DFT results

1. BaSrH3I (C2/m): PBEsol polycrystalline transverse sound velocity 2.035 km/s, ΘD (elastic) 245.3 K
2. BaVN3 (Cmcm), at 8 GPa: HSE06 (remark: doubtful) theoretical direct band gap 0.430 eV
3. rhombohedral Sb2Te3 (R-3m), +1.2% shear strain between [1-100] and [11-20]: vdW-DF2 (remark: doubtful: the gap is so narrow that the bands may be crossed or inverted) theoretical bandgap 0.13 eV [experiment: unstrained Sb2Te3 (R-3m): band gap = 0.3 eV (300 K)]
4. LaMnFePb2 (I-4m2): HSE03 (remark: not the ground state) theoretical bandgap 0.00 eV
5. ordered In0.2Al0.8As0.6P0.4 (Imm2): PBEsol (remark: without LO-TO splitting) highest optical phonon frequency at Γ 425 1/cm
6. Zr2Ru3Si (R-3m): LDA (remark: doubtful: it includes the strain energy of another functional's geometry) formation energy from the elements -0.60 eV per atom
7. Si4C3Ge (P-43m), -1.5% biaxial strain in the (001) plane: HSE06 theoretical bandgap 0.00 eV
8. N (C2/c), -1% uniaxial strain along [001]: rev-vdW-DF2 a 6.248 angstrom, cell length c 6.916 angstrom, density 1.103 g cm⁻³, average nearest-neighbor distance ⟨dNN⟩ 1.108 angstrom, shortest N–X distance (X in the first shell) 1.108 angstrom, distance from nitrogen to the furthest atom in its first coordination sphere 1.108 angstrom [experiment: unstrained N2 (solid): density = 1.026 g/cm³ (solid)]